First-principles data

We ran harmonic transition-state theory on optB88-vdW//rev-vdW-DF2 on the reaction CH3CH(CH3)OH* → CH3CH(CH2)OH* + H* on Ru(0001) precovered with 2.5 acac per nm² (1.59 nm² cell, acac: acetylacetonate) (remark: the same calculation in rev-vdW-DF2 missed its lab check on clean surfaces' barriers; any barrier to entering the layer is left out; may be too fast, as any rise to the separated fragments isn't counted) and found that its decadic logarithm of the reactive sticking coefficient at 300 °C in the absence of blocking by the layer is -3.4.

We ran harmonic transition-state theory on rev-vdW-DF2 on the reaction MoCl4* → MoCl3* + Cl* on Mo(321) precovered with 7.2 CH3 per nm² (1.11 nm² cell) (remark: this method missed its lab check on clean surfaces' barriers; the saddle has no imaginary mode on a rigid slab; the layer rearranges into a higher form than its reference, and a lower one may exist; the search may have missed a lower arrangement of the layer; may be too fast, as any rise to the separated fragments isn't counted) and found that its decadic logarithm of the reactive sticking coefficient at 300 °C in the absence of blocking by the layer is 0.0.

We ran harmonic transition-state theory on rev-vdW-DF2 on the reaction H2O2* → OOH* + H* on Ir(111) precovered with 2.5 Me-amd per nm² (1.61 nm² cell, Me-amd: N,N'-dimethylacetamidinate) (remark: this method missed its lab check on clean surfaces' barriers; any barrier to entering the layer is left out) and found that its decadic logarithm of the reactive sticking coefficient at 300 °C in the absence of blocking by the layer is 0.0.

We ran harmonic transition-state theory on optB88-vdW//rev-vdW-DF2 on the reaction Rh(EtCp)(cod)* → Rh(EtCp)* + cod* on Rh(111) precovered with 5.7 CO per nm² (1.57 nm² cell, cod: 1,5-cyclooctadiene) (remark: the same calculation in rev-vdW-DF2 missed its lab check on clean surfaces' barriers; the barrier may be too high, as the path starts above the reactants' lowest state; any barrier to entering the layer is left out; DFT didn't follow the whole path; may be too fast, as any rise to the separated fragments isn't counted) and found that its decadic logarithm of the reactive sticking coefficient at 300 °C in the absence of blocking by the layer is 0.0.